Simulation summary

LuAlO$_{3}$ in C2/m, monoclinic was studied in PBE, where its mean distance d$_{avg}$ of the 6 nearest atoms from the Lu site equals 2.250 Å.

Lu$_{2}$HfSiO$_{7}$ in Cm, monoclinic was studied in PBEsol, where its mean distance d$_{avg}$ of the 6 nearest atoms from the Lu site equals 2.242 Å.